DFT results

Q: What does r2SCAN meta-GGA give for LaNbNi2Sn2 in Pmn2_1, #31?
A: The calculated energy gap is 0.3 eV.

Task: estimate the HSE06 hybrid DFT result for PtZr6Cl15 in Im-3m, #229.
Answer: calculated energy gap 0.0 eV

Task: estimate the HSE06 hybrid DFT result for Sc2Se in Cmcm, #63.
Answer: calculated energy gap 0.0 eV

Q: What does r2SCAN meta-GGA give for Zr3OsCu in Cmcm, #63?
A: The calculated energy gap is 0.0 eV.

Q: What does HSE06 hybrid DFT give for Pt3AuO6 in Cmmm, #65?
A: The calculated energy gap is 0.0 eV.

Task: estimate the HSE06 hybrid DFT result for K4Er(P3O9)2Cl·3H2O in P6_3/m, #176 (remark: 4f levels left out).
Answer: calculated energy gap 6.5 eV

Task: estimate the HSE06 hybrid DFT result for Ni3PaO6 in R3, #146.
Answer: calculated energy gap 1.5 eV

Q: What does HSE06 hybrid DFT give for Ba2MgSeO6 in Fm-3m, #225?
A: The calculated energy gap is 2.6 eV.

Q: What does r2SCAN meta-GGA give for LaAu2GaSn in P4/nmm, #129?
A: The calculated energy gap is 0.0 eV.

Task: estimate the HSE06 hybrid DFT result for LiHgPd2F8 in C2/m, #12.
Answer: calculated energy gap 0.5 eV

Task: estimate the r2SCAN meta-GGA result for Co5Se8 in F-43m.
Answer: calculated energy gap 0.0 eV

Task: estimate the HSE06 hybrid DFT result for Na2MnGe2S6 in Cc, #9.
Answer: calculated energy gap 3.2 eV

Q: What does HSE06 hybrid DFT give for Pb3Bi2Po2S4 in R-3m, #166?
A: The calculated energy gap is 0.7 eV.

Task: estimate the HSE06 hybrid DFT result for Mg30ZnFeO32 in P4/mmm, #123.
Answer: calculated energy gap 3.7 eV

Task: estimate the HSE06 hybrid DFT result for RbOsO4 in I4_1/a, #88.
Answer: calculated energy gap 1.8 eV

Task: estimate the HSE06 hybrid DFT result for BaErF5 in C2/c, #15 (remark: 4f levels left out).
Answer: calculated energy gap 9.6 eV

Q: What does r²SCAN+U give for RaFeO3 in R3m, #160?
A: The calculated energy gap is 1.1 eV.

Q: What does HSE06 hybrid DFT give for K2CaTiO4 in Pmn2_1, #31?
A: The calculated energy gap is 5.0 eV.

Task: estimate the r²SCAN+rVV10 result for C15H9BrClN2O3Re in P-1, #2.
Answer: calculated energy gap 1.9 eV

Task: estimate the HSE06 hybrid DFT result for Fr2AmO4 in I4/mmm, #139.
Answer: calculated energy gap 1.7 eV

Q: What does HSE06 hybrid DFT give for Li2MnPaSe4 in I-4m2, #119?
A: The calculated energy gap is 1.8 eV.

Task: estimate the r2SCAN meta-GGA result for Y2Au3Al in Fmmm.
Answer: calculated energy gap 0.0 eV

Task: estimate the HSE06 hybrid DFT result for LiSn2BrCl4 in C2/m, #12.
Answer: calculated energy gap 3.4 eV

Task: estimate the HSE06 hybrid DFT result for GaCrF4 in C2/c.
Answer: calculated energy gap 2.6 eV

Q: What does GW (G0W0@r²SCAN) give for arsenopyrite FeAsS?
A: The calculated energy gap is 0.9 eV.
As measured, FeAsS (P21/c) has a band gap of 0.78 eV.

Q: What does HSE06 hybrid DFT give for Na2Cr2SnSe6 in C2/m, #12?
A: The calculated energy gap is 1.7 eV.

Task: estimate the HSE06 hybrid DFT result for Ca6Sb2PS in P2_1/c, #14.
Answer: calculated energy gap 0.0 eV

Q: What does r2SCAN meta-GGA give for Mg4Ag3Sn in R-3m, #166?
A: The calculated energy gap is 0.0 eV.

Q: What does r²SCAN+U give for CuFeF6 in Fm-3m, #225?
A: The calculated energy gap is 1.5 eV.

Q: What does r²SCAN+rVV10 give for RbPuGe2Cl8 in P-1, #2?
A: The calculated energy gap is 1.1 eV.

Q: What does r²SCAN+rVV10 give for anti-K2NiF4-type K4OBr2?
A: The calculated energy gap is 1.3 eV.

Task: estimate the HSE06 hybrid DFT result for GeSi2S6 in C2/c, #15.
Answer: calculated energy gap 2.8 eV